Calculated properties

Calculations on the Al_Sc substitutional defect in the Σ11(113)[11̄0] STGB of AuCu3-type Al₃Sc (most stable site, one antisite atom per 1.11 nm²) with r²SCAN yield a shortest Al-Al bond length at the antisite atom of 2.74 Å, a minimum Al-Sc distance from the antisite atom of 2.81 Å, a Bader charge on the Al antisite atom of -0.06 e and a volume of the Voronoi cell centered on the antisite Al atom of 17.3 Å^3.